Calculated properties

We ran DFT (r2SCAN) on a tin-for-thallium substitution (SnTl) in Li3Tl [Fm-3m] (1-in-8 replacement) and found that its ΔE_sub is -0.67 eV.

When a platinum-for-gallium substitution (PtGa) in L21 Co2MnGa (1-in-8 replacement) is calculated with PET-OMat-S (machine-learned potential), the ΔE_sub is 1.34 eV.

When a calcium-for-magnesium substitution (CaMg) in MgLaCuZn [F-43m] (1-in-8 replacement) is calculated with SevenNet-l3i5 (machine-learned potential), the ΔE_sub is 0.50 eV.

We ran r²SCAN+SOC on Mo substituting for V (site 2 of 4) in HfTa3V4C8 [Pm] (1 in 8) (remark: doubtful: it includes the strain energy of another functional's geometry) and found that its ΔE_sub is 1.13 eV.

We ran DFT (PBEsol) on a tungsten-for-hafnium substitution (WHf) in HfZrCTe [P-3m1] (1-in-8 replacement) and found that its ΔE_sub is 2.62 eV.

We ran DFT (PBEsol) on a molybdenum-for-niobium substitution (MoNb) (site 2 of 2) in Ti5Nb3CN7 [Cm] (1-in-6 replacement) and found that its ΔE_sub is 1.50 eV.

When a cadmium-for-indium substitution (CdIn) in Ba3In2P4 [C2/c] (1-in-8 replacement) is calculated with hybrid DFT (HSE06), the ΔE_sub is 1.25 eV.

We ran vdW-DF3-opt2 on a zinc-for-mercury substitution (ZnHg) in Cd5HgSeTe5 [P3m1] (1-in-4 replacement) (remark: doubtful: it includes the strain energy of another functional's geometry) and found that its ΔE_sub is -0.67 eV.

We ran hybrid DFT (HSE06) on a copper-for-zinc substitution (CuZn) in LiNbO3-type zinc metatitanate (1-in-8 replacement) (remark: doubtful: it includes the strain energy of another functional's geometry) and found that its ΔE_sub is 1.90 eV.

When a chromium-for-vanadium substitution (Cr_{V}) (site 2 of 2) in Ta2WV3C6 [P-1] (1-in-6 replacement) is calculated with DFT (PBEsol), the ΔE_sub is 1.34 eV.

We ran DFT (r2SCAN) on Au substituting for Ni in Zr5NiSb3 [P63/mcm] (1 in 4) and found that its ΔE_sub is -0.29 eV.

We ran hybrid DFT (HSE06) on an antimony-for-selenium substitution (SbSe) (site 4 of 5) in Sn4Ge4S3Se5 [Pm] (1-in-10 replacement) (remark: doubtful: it includes the strain energy of another functional's geometry) and found that its ΔE_sub is 1.87 eV.

We ran r²SCAN+D3(BJ) on Te substituting for Br (next to 2 Lu) in a sheet of LuScS2Br2 (1 in 12) (remark: doubtful: it includes the strain energy of another functional's geometry) and found that its ΔE_sub is 2.99 eV.

We ran r²SCAN+rVV10 on a chromium-for-niobium substitution (CrNb) in NbAu2 [P6/mmm] (1-in-9 replacement) (remark: doubtful) and found that its ΔE_sub is 1.02 eV.

We ran DFT (PBEsol) on Zr substituting for Nb (site 3 of 4) in Nb4IrPd3Si4 [Pm] (1 in 8) and found that its ΔE_sub is -0.87 eV.

We ran rev-vdW-DF2 on an indium-for-gallium substitution (InGa) in HfCuGaAl [Pmmm] (1-in-8 replacement) (remark: doubtful: it includes the strain energy of another functional's geometry) and found that its ΔE_sub is 0.83 eV.

When Ga substituting for Au (4-fold site) in La2IrAu3Al4 [C222] (1 in 9) is calculated with SOGGA, the ΔE_sub is 0.33 eV.

We ran BEEF-vdW on a platinum-for-rhodium substitution (PtRh) in MnRh2S4 [I41/amd] (1-in-8 replacement) and found that its ΔE_sub is 0.92 eV.

We ran SOGGA on a bismuth-for-selenium substitution (BiSe) in B4 magnesium selenide (1-in-36 replacement) (remark: doubtful: it includes the strain energy of another functional's geometry) and found that its ΔE_sub is 3.77 eV.

We ran MACE-MPA-0 (machine-learned potential) on Te substituting for P (site 3 of 6) in Ga3AlP3As [Pmm2] (1 in 12) and found that its ΔE_sub is 0.42 eV.

We ran PET-OMAD-S (machine-learned potential) on a beryllium-for-germanium substitution (BeGe) in Cu2GeTe3 (copper germanium telluride) [Cm] (1-in-5 replacement) and found that its ΔE_sub is -0.42 eV.

We ran mBEEF on Te substituting for P (site 1 of 2) in CaP [P-62m] (1 in 18) (remark: doubtful: it includes the strain energy of another functional's geometry) and found that its ΔE_sub is 0.63 eV.

When a lead-for-ruthenium substitution (PbRu) in Ca2Ru2O7 [I41/amd] (1-in-8 replacement) is calculated with OFR2 (remark: doubtful: it includes the strain energy of another functional's geometry), the ΔE_sub is 1.65 eV.

When a cadmium-for-zinc substitution (CdZn) (site 1 of 2) in ordered Mg0.2Zn0.8Te [I-4m2] (1-in-12 replacement) is calculated with DFT (r2SCAN), the ΔE_sub is 0.02 eV.